Calculated properties

Crystal; Space group; System; Method; Remark; Nearest-neighbor Re-Te distance (charge state +1) [Å]; Re displacement from the ideal lattice site, charge state +1 [Å]; Nearest-neighbor Re-Te distance (charge state 0) [Å]; Re displacement from the ideal lattice site, charge state 0 [Å]; Nearest-neighbor Re-As distance (charge state -2) [Å]; Re displacement from the ideal lattice site, charge state -2 [Å]
α-As2Te3; C2/m; Re on As's site, on the 4i site with 6 Te neighbours at a mean 2.87 Å; DD-RSH-CAM; this charge state isn't settled; 2.66; 0.13; 2.67; 0.16; 2.44; 0.57